Calculated properties

vdW-DF-cx gives Ta2H (space group C2/m) (remark: doubtful: it includes the strain energy of another functional's geometry) an enthalpy of formation of -0.14 eV/atom. Measurements on Ta2H (phase not stated) find a formation enthalpy of -0.113 eV/atom (single crystal, 298 K).